First-principles data

When a (101)-oriented tetragonal Fe4MnSiB2 surface (I4/mcm) (half a layer of Si termination above Fe) is calculated with r²SCAN, the isotropic surface stress f (tensile positive) is 1.7 N/m.
When a (10-10)-oriented trigonal Co4Fe3Ge2 surface (P-3m1) (FeCoGe termination above FeCo2) is calculated with r²SCAN, the isotropic surface stress f (tensile positive) is 2.9 N/m.
We ran r2SCAN+rVV10 on a (100)-oriented monoclinic Ti3Pb2O8 surface (C2/m) (Pb termination above O) and found that its isotropic surface stress f (tensile positive) is 0.7 N/m.
We ran r²SCAN on the (0001) surface of AlGeO3 (P-31m) (ending in Ge over 3 O) and found that its isotropic surface stress f (tensile positive) is -0.5 N/m.
We ran r²SCAN on a (103)-oriented tetragonal Rh2CaSi2 surface (I4/mmm) (Rh termination above Si) and found that its isotropic surface stress f (tensile positive) is -0.4 N/m.
When a (100)-oriented orthorhombic Pd2GdSi surface (Pnma) (Gd termination above Si) is calculated with r²SCAN, the isotropic surface stress f (tensile positive) is 1.6 N/m.
When a (110)-oriented C15 Fe2Y surface (Fd-3m) (half a layer of Fe termination above YFe) is calculated with r²SCAN, the isotropic surface stress f (tensile positive) is 0.8 N/m.
When the (10-11) surface of HfNbGaC (P-3m1) (ending in half a plane of C over Ga) is calculated with r²SCAN, the isotropic surface stress f (tensile positive) is 0.7 N/m.
We ran r²SCAN on a (0001)-oriented rhombohedral molybdenum triboride surface (R-3m) (half a layer of Mo termination above 3 B) and found that its isotropic surface stress f (tensile positive) is 1.4 N/m.
We ran r²SCAN on a (100)-oriented tetragonal Mg2SmH7 surface (P4_12_12) (H (out of MgH2) termination above MgH (out of MgH2), 2 H, H, H, Sm2Mg2H2, H, H, 2 H, MgH2, MgH2 and 2 H) (remark: 4f levels left out) and found that its isotropic surface stress f (tensile positive) is 0.8 N/m.
We ran r²SCAN on a (001)-oriented K2NiF4-type dicalcium silicate surface (I4/mmm) (O termination above Ca) and found that its isotropic surface stress f (tensile positive) is 1.8 N/m.
We ran r2SCAN+U on the (11-22) surface of SrCoRuO6 (P312) (ending in O over 2 O) and found that its isotropic surface stress f (tensile positive) is 0.7 N/m.
When a (10-12)-oriented trigonal Mn2SrSb2 surface (P-3m1) (Sb termination above Mn) is calculated with r2SCAN+rVV10, the isotropic surface stress f (tensile positive) is -0.2 N/m.
When a (010)-oriented triclinic CaAs3 surface (P-1) (Ca termination above 2 As) is calculated with r²SCAN, the isotropic surface stress f (tensile positive) is -0.5 N/m.
We ran r²SCAN on a (100)-oriented tetragonal germanium phosphide surface (GeP termination above GeP) and found that its isotropic surface stress f (tensile positive) is -3.1 N/m.
When a (100)-oriented monoclinic InSc6S3 surface (P2_1/m) (In termination above Sc) is calculated with r²SCAN, the isotropic surface stress f (tensile positive) is 1.0 N/m.
When a (10-11)-oriented hexagonal GaCo3Ge2 surface (P6/mmm) (half a layer of Co termination above Ge) is calculated with r²SCAN, the isotropic surface stress f (tensile positive) is 1.0 N/m.
When a (001)-oriented double perovskite OsSm2LiO6 surface (half a layer of Sm2O2 termination above 2 O, LiOs, 2 O, Sm2O2 and 2 O) is calculated with r²SCAN (remark: 4f levels left out), the isotropic surface stress f (tensile positive) is 0.8 N/m.
We ran r2SCAN+rVV10 on a (101)-oriented tetragonal GaCd2CuSe4 surface (I-42m) (half a layer of Cu termination above Se) and found that its isotropic surface stress f (tensile positive) is 0.0 N/m.
When a (101)-oriented orthorhombic WTa3 surface (Immm) (half a layer of W termination above Ta) is calculated with r²SCAN, the isotropic surface stress f (tensile positive) is 2.9 N/m.
When a (100)-oriented A15 AuNb3 surface (half a layer of Nb termination above Nb2Au) is calculated with r²SCAN, the isotropic surface stress f (tensile positive) is 2.5 N/m.
We ran r²SCAN on the (01-12) surface of Chevrel-phase YMo6S8 (R-3) (ending in S over half a plane of S and Mo) and found that its isotropic surface stress f (tensile positive) is 1.0 N/m.
When the (001) surface of MgAlSi (Pnma) (ending in Mg over Si) is calculated with r²SCAN, the isotropic surface stress f (tensile positive) is 0.3 N/m.
We ran r²SCAN on a (001)-oriented orthorhombic CoNbSi surface (Pnma) (Nb termination above Si) and found that its isotropic surface stress f (tensile positive) is 3.1 N/m.
When the (10-10) surface of ErMg2 (P63/mmc) (ending in Er2Mg over 2 Mg) is calculated with r²SCAN, the isotropic surface stress f (tensile positive) is 0.5 N/m.
We ran r²SCAN on a (001)-oriented tetragonal Sr3Li2 surface (P4_2/mnm) (half a layer of Sr termination above Li) and found that its isotropic surface stress f (tensile positive) is 0.1 N/m.
When a (010)-oriented monoclinic GaCuSeS surface (Cc) (GaSeS termination above Cu) is calculated with r²SCAN, the isotropic surface stress f (tensile positive) is 0.5 N/m.
When a (001)-oriented orthorhombic Sn2ZnBa surface (Cmcm) (Sn2ZnBa termination above Sn2ZnBa) is calculated with r²SCAN, the isotropic surface stress f (tensile positive) is 0.9 N/m.
We ran r²SCAN on a (011)-oriented orthorhombic Ag2Ca surface (Imma) (CaAg termination above Ag) and found that its isotropic surface stress f (tensile positive) is 0.2 N/m.
We ran r²SCAN on a (100)-oriented eta-Fe3Nb3N surface (half a layer of Nb termination above Nb) and found that its isotropic surface stress f (tensile positive) is 1.1 N/m.
We ran r²SCAN on a (0001)-oriented hexagonal IrMn3 surface (P6_3/mmc) (IrMn3 termination above IrMn3) and found that its isotropic surface stress f (tensile positive) is 1.3 N/m.
We ran r²SCAN on a (001)-oriented monoclinic GaEu surface (C2/m) (Eu termination above Eu and 2 Ga) and found that its isotropic surface stress f (tensile positive) is 0.5 N/m.